| formula | case | method | remark | change in work function on coating [eV] |
|---|---|---|---|---|
| pristine (0001) facet of Re | ordered monolayer of the amine C18H39N (R-NH2 → RNH2*, R = octadecyl), surface density 3.81 molecules per nm², 1 in each cell | BEEF-vdW on rev-vdW-DF2 geometries | this kind of calculation missed its lab check; such changes were mostly too negative | -2.61 |